* YScIn₆ intermetallic (No. 123): HSE06 formation energy -0.39 eV/atom
* W3Ir (Pm-3n): GGA-PBEsol formation energy -0.03 eV/atom
* nickel zinc silicide NiZn₂Si (No. 139): r2SCAN+rVV10 formation energy -0.04 eV/atom
* NbCu intermetallic (No. 63): HSE06 (remark: doubtful: it includes the strain energy of another functional's geometry) formation energy 0.11 eV/atom
* Pd3Pt3Cu2 (Immm): HSE06 formation energy -0.12 eV/atom
* HfV₃Si₂C₆ (No. 156): optB88-vdW formation energy -0.03 eV/atom
* hafnium titanium nitride HfTi₂N₂ (No. 71): PET-MAD-S 1.6 (machine-learned potential) formation energy -1.70 eV/atom
* Mg₃STe₂ (No. 164): GGA-PBEsol formation energy -0.99 eV/atom
* Mg2OS (Pmmn): r²SCAN formation energy -2.27 eV/atom
* LaAgGa₂Al intermetallic (No. 119): GGA-PBEsol formation energy -0.55 eV/atom
* hafnium tantalum niobium carbide HfTaNb₂C₄ (No. 65): r²SCAN formation energy -0.84 eV/atom
* VPt₃Zn₂ intermetallic (No. 123): r²SCAN formation energy -0.62 eV/atom